{"compound": "hexagonal PrBr₃(112̄0)/tetragonal BAsO₄(100)", "method": "r²SCAN+rVV10 with HSE06 band edges", "remark": "4f levels left out", "ΔEv (PrBr₃ relative to BAsO₄) [eV]": 3.71, "ΔEc (PrBr₃ relative to BAsO₄) [eV]": 1.27}
{"compound": "SiC(110) (F4̄3m)/sulvanite-type Cu₃TaTe₄(110)", "method": "r²SCAN+rVV10 with HSE06 band edges", "ΔEv (SiC relative to Cu₃TaTe₄) [eV]": -1.01, "ΔEc (SiC relative to Cu₃TaTe₄) [eV]": -0.42}
{"compound": "orthorhombic K₂PtS₂(011)/cubic LuNiSb(110)", "method": "r²SCAN+rVV10 with HSE06 band edges", "ΔEv (K₂PtS₂ relative to LuNiSb) [eV]": -1.88, "ΔEc (K₂PtS₂ relative to LuNiSb) [eV]": 0.18}
{"compound": "orthorhombic Ca₂Ga₂O₅(010)/trigonal SiO₂(101̄0)", "method": "r²SCAN+rVV10 with HSE06 band edges", "ΔEv (Ca₂Ga₂O₅ relative to SiO₂) [eV]": 1.85, "ΔEc (Ca₂Ga₂O₅ relative to SiO₂) [eV]": -2.01}
{"compound": "tetragonal Cu₂ZnSnSe₄(100)/orthorhombic BaTiO₃(100)", "method": "r²SCAN+rVV10 with HSE06 band edges", "ΔEv (Cu₂ZnSnSe₄ relative to BaTiO₃) [eV]": 1.38, "ΔEc (Cu₂ZnSnSe₄ relative to BaTiO₃) [eV]": -1.38}
{"compound": "proustite Ag₃AsS₃(112̄0)/hexagonal BN(0001)", "method": "r²SCAN+rVV10 with HSE06 band edges", "ΔEv (Ag₃AsS₃ relative to BN) [eV]": 1.52, "ΔEc (Ag₃AsS₃ relative to BN) [eV]": -2.22}
{"compound": "cubic CdS(100)/tetragonal ZnSnAs₂(100), coincidence cell 2", "method": "r²SCAN+rVV10 with HSE06 band edges", "remark": "not checked against measurements", "ΔEv (CdS relative to ZnSnAs₂) [eV]": -1.20, "ΔEc (CdS relative to ZnSnAs₂) [eV]": 0.27}
{"compound": "Fm-3m SrS(100) on Pbca PdS2(001)", "method": "r²SCAN+rVV10 with HSE06 band edges", "ΔEv (SrS relative to PdS₂) [eV]": -0.33, "ΔEc (SrS relative to PdS₂) [eV]": 2.18}
{"compound": "I-42d CuAlSe2(101) on I-42d ZnSiAs2(101), fit 2", "method": "r²SCAN+rVV10 with HSE06 band edges", "remark": "this method missed its lab check", "ΔEv (CuAlSe₂ relative to ZnSiAs₂) [eV]": -1.03, "ΔEc (CuAlSe₂ relative to ZnSiAs₂) [eV]": -0.41}
{"compound": "β-Lu₂Si₂O₇(110)/cubic Si(111)", "method": "r²SCAN+rVV10 with HSE06 band edges", "ΔEv (Lu₂Si₂O₇ relative to Si) [eV]": -4.53, "ΔEc (Lu₂Si₂O₇ relative to Si) [eV]": 1.08}
{"compound": "monoclinic InGa₃N₄(010) [wurtzite (11-20)]/orthorhombic CoAsS(010)", "method": "r²SCAN+rVV10 with HSE06 band edges", "ΔEv (InGa₃N₄ relative to CoAsS) [eV]": -0.43, "ΔEc (InGa₃N₄ relative to CoAsS) [eV]": -0.03}
{"compound": "cubic AlAs(111)A/tetragonal BaS₃(101)", "method": "r²SCAN+rVV10 with HSE06 band edges", "ΔEv (AlAs relative to BaS₃) [eV]": -0.29, "ΔEc (AlAs relative to BaS₃) [eV]": -0.76}